When substitutional Tc (Tc_Si) in Si (charge +1, spin 1, about Td symmetry, nucleus: Si with 3 Si at 2.36 Å and 1 Tc at 2.42 Å, 2.42 Å from the atom with the most spin, mean of 4 alike) is calculated with DD-PBE0 on HSE06 geometries (remark: not fully relaxed; the isotropic part lacks core polarization), the A_iso(²⁹Si) is 24.0 MHz and the anisotropic ²⁹Si hyperfine constant b (A∥ = a + 2b) is 1.48 MHz.
When O on C's site next to a vacancy of C in 4H-SiC [P63mc] (4H polytype, charge -1, spin 1/2, on the hexagonal site of C and the quasi-cubic site of C, about Cs symmetry, nucleus: Si with 2 C at 2.19 to 2.20 Å and 3 Si at 2.30 to 2.42 Å, with the most spin) is calculated with r²SCAN on HSE06 geometries (remark: the isotropic part lacks core polarization), the A_iso(²⁹Si) is -736 MHz and the anisotropic ²⁹Si hyperfine constant b (A∥ = a + 2b) is -8.85 MHz.
We ran r²SCAN on HSE06 geometries on a Ta interstitial (Ta_i) in beta-Si3N4 (charge -2, spin 1/2, about C1 symmetry, nucleus: Si with 4 N at 1.83 to 1.93 Å, 2.85 Å from the atom with the most spin) (remark: a lower, rearranged state exists; the isotropic part lacks core polarization) and found that its A_iso(²⁹Si) is 31.4 MHz and its anisotropic ²⁹Si hyperfine constant b (A∥ = a + 2b) is 1.23 MHz.